amorphous HfO₂ surface bearing 6.7 OH groups per nm², reaction O-H* + Ru(tmm)(CO)3 → O-Ru(CO)3(tmm·H)* (Ru(tmm)(CO)3 = tricarbonyl(trimethylenemethane)ruthenium) at a full inhibitor layer of acetic acid (bound by AcOH + OH* → C2H3O2* + H2O; 6.7 per nm²), less one molecule per cell,, at a gas pressure of 10 Pa, in a 1.19 nm² simulation cell / transition-state theory on optB88-vdW//r2SCAN+rVV10 (remark: not checked against measurements; a surface atom is drawn up, over an unknown barrier; an unconfirmed saddle; one patch of a glass that a learned potential made; the product can fall back, so it assumes a further step that takes 1 s; with estimated vibrations) / log10 of the net rate per site in s⁻¹, ignoring competing reactions (150 °C) -18.7 / log10 of the net rate per site in s⁻¹, ignoring competing reactions (250 °C) -17.9 / log10 of the net rate per site in s⁻¹, ignoring competing reactions (350 °C) -17.4
Ru(0001) (clean surface), reaction Ru(tmm)(CO)3 → Ru(tmm)(CO)2* + CO* (Ru(tmm)(CO)3 = tricarbonyl(trimethylenemethane)ruthenium) at a full inhibitor layer of 1,3-dimethylimidazol-2-ylidene (bound by IMe → C5H7N2* + ½ H2; 3.8 per nm²), at a gas pressure of 10 Pa, in a 1.57 nm² simulation cell / transition-state theory on rev-vdW-DF2//r2SCAN+rVV10 (remark: not checked against measurements; from a constrained structure, not a true saddle; the final products' energy is unknown; with estimated vibrations) / log10 of the net rate per site in s⁻¹, ignoring competing reactions (150 °C) -47.0 / log10 of the net rate per site in s⁻¹, ignoring competing reactions (250 °C) -38.3 / log10 of the net rate per site in s⁻¹, ignoring competing reactions (350 °C) -32.3
Cu₂O(100) surface bearing 5.6 bridging OH groups per nm², representing the native oxide of copper, reaction C4H10O3P* + H2 → BuPO3H2 + H* at a full inhibitor layer of butylphosphonic acid (bound by BuPO3H2 + OH* → PC4H10O3* + H2O; 5.6 per nm²), at a gas pressure of 10 Pa, in a 1.43 nm² simulation cell / transition-state theory on r2SCAN+rVV10 (remark: this method missed its lab check on layers' densities and losses; a higher saddle may lie on the way; a lower path may exist) / log10 of the net rate per site in s⁻¹, ignoring competing reactions (150 °C) -15.1 / log10 of the net rate per site in s⁻¹, ignoring competing reactions (250 °C) -11.6 / log10 of the net rate per site in s⁻¹, ignoring competing reactions (350 °C) -9.3 / log10 of the net rate per site in s⁻¹, ignoring competing reactions (450 °C) -7.6
amorphous Si3N4 with 4.3 NH2 and 4.3 NH per nm², reaction C6H5S* + H2O → PhSH + OH* at a full inhibitor layer of benzenethiol (bound by PhSH + NH2* → C6H5S* + NH3; 3.4 per nm²), 1.16 nm² cell, gas at 10 Pa / transition-state theory on ωB97M-V//r2SCAN+rVV10 (remark: r2SCAN+rVV10 missed its lab check on layers' densities and losses; its edge-sharing tetrahedra may be unusually reactive; one patch of a glass that a learned potential made; the loss may only thin the layer; the slab has a lower form) / log10 of the net rate per site in s⁻¹, ignoring competing reactions (150 °C) -11.1 / log10 of the net rate per site in s⁻¹, ignoring competing reactions (250 °C) -8.8 / log10 of the net rate per site in s⁻¹, ignoring competing reactions (350 °C) -7.3 / log10 of the net rate per site in s⁻¹, ignoring competing reactions (450 °C) -6.1
clean TiN(100) surface, reaction SiMe3(NEt2) → SiMe3* + NEt2* (SiMe3(NEt2) = (diethylamino)trimethylsilane), at a gas pressure of 10 Pa, in a 1.16 nm² simulation cell / transition-state theory on r2SCAN+rVV10 (remark: this method missed its lab check on sticking probabilities; the product can fall back, so it assumes a further step that takes 1 s; with estimated vibrations) / log10 of the net rate per site in s⁻¹, ignoring competing reactions (150 °C) -10.2 / log10 of the net rate per site in s⁻¹, ignoring competing reactions (250 °C) -11.0 / log10 of the net rate per site in s⁻¹, ignoring competing reactions (350 °C) -11.6 / log10 of the net rate per site in s⁻¹, ignoring competing reactions (450 °C) -11.9
bare W(110), reaction Hf(OtBu)4 → C16H35HfO4* + H* (by C-H scission; Hf(OtBu)4 = tetrakis(tert-butoxo)hafnium) at a full inhibitor layer of acetylacetone (enol) (bound by Hacac → C5H7O2* + ½ H2; 2.7 per nm²), 1.48 nm² cell, gas at 10 Pa / transition-state theory on r2SCAN+rVV10 (remark: not checked against measurements; assumes that the H is carried off; with estimated vibrations) / log10 of the net rate per site in s⁻¹, ignoring competing reactions (150 °C) -27.4 / log10 of the net rate per site in s⁻¹, ignoring competing reactions (250 °C) -23.6 / log10 of the net rate per site in s⁻¹, ignoring competing reactions (350 °C) -21.0
hydroxylated ZrO₂(1̄11) in the monoclinic phase, with 4.5 bridging OH/nm², reaction [C4H8O]H* + MoO2Cl2 → [C4H8O]MoO2Cl* + HCl at a full inhibitor layer of butanal (bound by butanal + H* → C4H9O*; 3.0 per nm²), at a gas pressure of 10 Pa, in a 1.33 nm² simulation cell / transition-state theory on HSE06-D3(BJ)//r2SCAN+rVV10 (remark: not checked against measurements; with estimated vibrations) / log10 of the net rate per site in s⁻¹, ignoring competing reactions (250 °C) 4.2 / log10 of the net rate per site in s⁻¹, ignoring competing reactions (400 °C) 4.2 / log10 of the net rate per site in s⁻¹, ignoring competing reactions (550 °C) 4.1
AlN(0001), with NH2 on three in four of the top Al atoms and NH3 on the rest, reaction N-H* + HfCp2Cl2 → N-Hf(C5H5)Cl2* + CpH (with that N pulled off the surface, so that the unit has no bond to the surface; HfCp2Cl2 = dichlorobis(cyclopentadienyl)hafnium), 1.00 nm² cell, gas at 10 Pa / transition-state theory on rev-vdW-DF2//r2SCAN+rVV10 (remark: this method missed its lab check on sticking probabilities; a higher saddle may lie on the way; a lower path may exist; a product has no bond to the surface, and might desorb; the polar slab has an unscreened field; with estimated vibrations) / log10 of the net rate per site in s⁻¹, ignoring competing reactions (150 °C) -26.8 / log10 of the net rate per site in s⁻¹, ignoring competing reactions (250 °C) -21.9 / log10 of the net rate per site in s⁻¹, ignoring competing reactions (350 °C) -18.6 / log10 of the net rate per site in s⁻¹, ignoring competing reactions (450 °C) -16.2